ZB InP, Rh-on-In substitution by r2SCAN+rVV10 → distance between Rh and its nearest neighbor P in the +2 charge state 2.29 Å, displacement of Rh from the lattice site in charge state +2 0.07 Å, distance between Rh and its nearest neighbor P in the +1 charge state 2.30 Å, displacement of Rh from the lattice site in charge state +1 0.02 Å